DFT results

At the PBEsol level, a Ga_{Si} center in monoclinic LiSr₂SiO₄F [P2₁/m, monoclinic] (1-in-4 replacement) shows an a-axis length of 6.593 Å, a unit cell dimension b of 5.328 Å, a c lattice constant of 6.971 Å, a ⟨dNN⟩ (dopant site, 4-fold coordination) of 1.829 Å and a change in average atomic volume of 1.556 %. According to r2SCAN+SOC, Sn substituting for W in W [Im-3m] (1 in 54) (remark: doubtful) has an average DOS within approximately ±0.4 eV of the Fermi level of 0.422 states/eV per atom. According to r²SCAN, the (100) surface of tetragonal BaAgGa₃ [I4mm, tetragonal] (film 6.7 angstroms in thickness) has a surface energy per unit area of 0.77 J m⁻². According to HSE06, Ba4N4ClF [C2] (remark: doubtful: it includes the strain energy of another functional's geometry) has a ΔE_mix vs. C2/c Ba₂N₂F and C2/c Ba₂N₂Cl of 19.70 meV atom⁻¹. According to HSE06, a neutral O interstitial in Cu4BiP10 [R3m] (30-atom cell, from the pure elements) (remark: doubtful: it includes the strain energy of another functional's geometry) has an energy of formation of -1.96 eV. At the HISS level, the (110) surface of tetragonal Ta₅Ru₃ [P4/mmm, tetragonal] (film 4.5 angstroms in thickness) shows a calculated E_gap of 0.00 eV. According to r2SCAN+rVV10, the (110) surface of monoclinic Fe₇Ga₃ [C2/m, monoclinic] (film 10.5 angstroms in thickness) has an electron work function of 4.35 eV. At the HSE06 level, cubic Ca₂RuAlO₆ [Fm-3m, cubic] (remark: not the ground state) shows a calculated E_gap of 1.77 eV. According to PBEsol, ThCr2Si2-type NdCo₂P₂ has an atomic volume of 14.0 A^3/atom. At the HSE06 level, a Hf_{Sc} center in cubic ScRhCu₄ [F-43m, cubic] (1-in-4 replacement) shows an energy of substitution of 0.16 eV. At the r²SCAN level, Se substituting for Te (site 5 of 7) in Mg2CdHg4Te7 [Cm] (1 in 21) shows an a-axis length of 7.999 Å, a unit cell dimension b of 4.618 Å, a c lattice constant of 26.39 Å, a ⟨dNN⟩ (dopant site, 4-fold coordination) of 2.693 Å and a change in average atomic volume of -0.931 %. According to HSE06, the (100) surface of tetragonal ScZrSi [P4/nmm, tetragonal] (film 4.0 angstroms in thickness) has a calculated E_gap of 0.00 eV. At the HSE06 level, the (10-10) surface of hexagonal Ca₂LaGa₆ [P6/mmm, hexagonal] (film 6.4 angstroms in thickness) shows a calculated E_gap of 0.00 eV. At the HSE03 level, a Te_{Br} center in a sheet of Sr₂SeBr₂ (1-in-14 replacement) shows a CBM depth below vacuum of 5.55 eV. Measurements on undoped CdSiP2 (chalcopyrite, I-42d) find a band gap of 2.2 eV (298 K). At the r²SCAN level, a Ga_{Si} center in cadmium silicon diphosphide chalcopyrite (1-in-8 replacement) shows a calculated largest energy gap near the Fermi level of 1.586 eV and a calculated HOMO-LUMO gap of 0.000 eV. According to r2SCANh, orthorhombic ordered Na₀.₇₅Li₀.₂₅I [Cmmm, orthorhombic] has a calculated largest energy gap near the Fermi level of 5.095 eV and a calculated HOMO-LUMO gap of 5.095 eV. According to SevenNet-0 (machine-learned potential), the (010) surface of orthorhombic Ca₂GaSi [Amm2, orthorhombic] (film 6.6 angstroms in thickness) has a surface energy per unit area of 0.74 J m⁻². According to PBEsol, the (010) surface of monoclinic potassium tetrafluoromanganate(III) [P2₁/c, monoclinic] (film 11.5 angstroms in thickness) has a CBM depth below vacuum of 3.98 eV. At the WC level, the (010) surface of orthorhombic CaPtGa₂ [Cmcm, orthorhombic] (film 5.0 angstroms in thickness) (remark: doubtful: it includes the strain energy of another functional's geometry) shows a surface energy per unit area of 1.10 J m⁻². At the optB88-vdW level, Bi substituting for Se (next to 2 Pt and 1 Sn) in SnPtSe4 [C2/m] (1 in 24) shows a calculated largest energy gap near the Fermi level of 0.223 eV and a calculated HOMO-LUMO gap of 0.000 eV. According to PBEsol, a neutral W-on-Ta antisite in TaW4 [I4/m] (25-atom cell) has an average DOS within approximately ±0.4 eV of the Fermi level of 0.393 states/eV per atom. At the HSE06 level, the (010) surface of monoclinic GaAl₃N₂P₂ [Cm, monoclinic] (film 3.5 angstroms in thickness) shows a CBM depth below vacuum of 2.76 eV. According to PET-OMAD-S (machine-learned potential), a Ga_{Si}⁰ center in orthorhombic Ta₅Ga₂Si [Fmmm, orthorhombic] (32-atom supercell, referenced to the pure elements) has an energy of formation of 0.92 eV. According to BEEF-vdW, a Cu_{Al}⁰ center (14-fold site) in orthorhombic Rh₄CuAl₃ [Pmmm, orthorhombic] (32-atom supercell, referenced to the pure elements) (remark: doubtful: it includes the strain energy of another functional's geometry) has an energy of formation of 2.32 eV. According to BLYP, P substituting for N (site 2 of 4) in Sc5Al3N8 [P2/m] (1 in 16) has a calculated HOMO-LUMO gap of 0.050 eV. At the PBEsol level, a V_{Cd}⁰ center (next to 1 Se and 3 Te) in monoclinic Cd₅SSeTe₃ [Cm, monoclinic] (30 atoms/cell) (remark: doubtful) shows a total spin magnetic moment of the cell of 0.155 Bohr magnetons and a largest single-site spin moment (m_max) of 0.026 Bohr magnetons. At the r²SCAN level, Ga substituting for Cr (4-fold site) in Cr23C6 [Fm-3m] (1 in 23) shows an average DOS within approximately ±0.4 eV of the Fermi level of 0.828 states/eV per atom. According to SCAN+rVV10, triclinic Hf₄Ti₂CN₅ [P1, triclinic] has an average DOS within approximately ±0.4 eV of the Fermi level of 0.308 states/eV per atom. According to r²SCAN, a two-dimensional (2D) nanosheet of CaPb₂Br₆ has an ionisation energy of 7.31 eV. At the PBEsol level, dhcp Al [P63/mmc] shows an average DOS within approximately ±0.4 eV of the Fermi level of 0.394 states/eV per atom. According to r²SCAN, the (110) surface of B2 CaHg (film 7.9 angstroms in thickness) has an average DOS within approximately ±0.2 eV of the Fermi level of 0.668 states/eV per atom. According to HSE06, tetragonal AlBN₂ [P-4m2, tetragonal] has a calculated min. direct gap of 4.465 eV.